DFT results

PBEsol on r2SCAN geometries gives Pt diffusion via vacancies in Pd$_{2}$Si in No. 189 (at a Pd lattice site with a paired Pd vacancy, rich limits bounded by the pure elements or by spontaneously forming vacancies, no competing compounds included) (remark: the same calculation in r2SCAN missed its lab check; diffusion in real samples may be far faster) a Q with thermal equilibrium vacancies (Pd-rich limit) of 2.92 eV and a Q with thermal equilibrium vacancies (Si-rich limit) of 1.77 eV.
r2SCAN meta-GGA predicts that Y migration by the vacancy mechanism in NbSi2 in P6222 (on Nb's site, paired with a vacancy of Nb, rich limits set by the pure elements or spontaneous vacancies, ignoring other compounds) (remark: this method missed its lab check; an upper bound; diffusion in real samples may be far faster) has a Q with thermal equilibrium vacancies (Nb-rich limit) of 8.43 eV and a Q with thermal equilibrium vacancies (Si-rich limit) of 6.83 eV.
RPBE on r2SCAN geometries predicts that Be diffusion via vacancies in Mo$_{3}$Al in No. 223 (Be_Mo + V_Mo start, lowest-energy pair with Be on the Al site, rich limits from the elemental phases or spontaneous vacancy formation, competing phases ignored) (remark: the same calculation in r2SCAN missed its lab check; an upper bound; diffusion in real samples may be far faster) has a Q with thermal equilibrium vacancies (Mo-rich limit) of 4.96 eV and a Q with thermal equilibrium vacancies (Al-rich limit) of 4.65 eV.
RPBE on r2SCAN geometries predicts that Sn diffusion via vacancies in PtAl$_{2}$ in No. 225 (at an Al lattice site with a paired Al vacancy, rich limits bounded by the pure elements or by spontaneously forming vacancies, no competing compounds included) (remark: the same calculation in r2SCAN missed its lab check; diffusion in real samples may be far faster) has a Q with thermal equilibrium vacancies (Pt-rich limit) of 1.51 eV and a Q with thermal equilibrium vacancies (Al-rich limit) of 2.83 eV.
r2SCAN meta-GGA predicts that K diffusion via vacancies in Nb$_{2}$N in No. 162 (at a Nb lattice site with a paired Nb vacancy, rich limits bounded by the pure elements or by spontaneously forming vacancies, no competing compounds included) (remark: this method missed its lab check; diffusion in real samples may be far faster) has a Q with thermal equilibrium vacancies (Nb-rich limit) of 5.88 eV and a Q with thermal equilibrium vacancies (N-rich limit) of 4.31 eV.
PBEsol on r2SCAN geometries gives Hf diffusion via vacancies in Ta in No. 229 (substitutional on the Ta site, paired with V_Ta) (remark: the same calculation in r2SCAN missed its lab check on differences between solutes) an activation energy of diffusion with equilibrium vacancies of 3.69 eV and an activation energy of diffusion at a fixed vacancy concentration of 0.41 eV.
r2SCAN meta-GGA predicts that Bi diffusion via vacancies in TiSi$_{2}$ in No. 63 (on the Si site, paired with a V_Si, axes a < c < b, rich limits from the pure elements or spontaneous vacancy formation, competing phases ignored) (remark: this method missed its lab check; diffusion in real samples may be far faster) has a Q with thermal equilibrium vacancies (Ti-rich limit) of 0.36 eV and a Q with thermal equilibrium vacancies (Si-rich limit) of 1.07 eV.
RPBE on r2SCAN geometries gives Ge diffusion via vacancies in AuAl$_{2}$ in No. 225 (at an Al lattice site with a paired Al vacancy, rich limits bounded by the pure elements or by spontaneously forming vacancies, no competing compounds included) (remark: the same calculation in r2SCAN missed its lab check; diffusion in real samples may be far faster) a Q with thermal equilibrium vacancies (Au-rich limit) of 1.47 eV and a Q with thermal equilibrium vacancies (Al-rich limit) of 2.09 eV.
r2SCAN meta-GGA predicts that Mo diffusion via vacancies in OsAl in No. 221 (at an Al lattice site with a paired Al vacancy, rich limits bounded by the pure elements or by spontaneously forming vacancies, no competing compounds included) (remark: this method missed its lab check; diffusion in real samples may be far faster) has a Q with thermal equilibrium vacancies (Os-rich limit) of 7.35 eV and a Q with thermal equilibrium vacancies (Al-rich limit) of 8.23 eV.
r2SCAN meta-GGA predicts that Ir migration by the vacancy mechanism in NbC in Fm-3m (on Nb's site, paired with a vacancy of Nb, rich limits set by the pure elements or spontaneous vacancies, ignoring other compounds) (remark: this method missed its lab check; diffusion in real samples may be far faster) has a Q with thermal equilibrium vacancies (Nb-rich limit) of 7.14 eV and a Q with thermal equilibrium vacancies (C-rich limit) of 7.07 eV.
r2SCAN meta-GGA predicts that Hf diffusion via vacancies in RuSi in No. 221 (at a Ru lattice site with a paired Ru vacancy, rich limits bounded by the pure elements or by spontaneously forming vacancies, no competing compounds included) (remark: this method missed its lab check; may not be converged with the cell's size; an upper bound; diffusion in real samples may be far faster) has a Q with thermal equilibrium vacancies (Ru-rich limit) of 3.95 eV and a Q with thermal equilibrium vacancies (Si-rich limit) of 3.68 eV.
r2SCAN meta-GGA predicts that K diffusion via vacancies in IrO$_{2}$ in No. 136 (at an Ir lattice site with a paired Ir vacancy, rich limits bounded by the pure elements or by spontaneously forming vacancies, no competing compounds included) (remark: this method missed its lab check; a structure wasn't relaxed in its final electronic state; an upper bound; diffusion in real samples may be far faster) has a Q with thermal equilibrium vacancies (Ir-rich limit) of 8.02 eV and a Q with thermal equilibrium vacancies (O-rich limit) of 5.16 eV.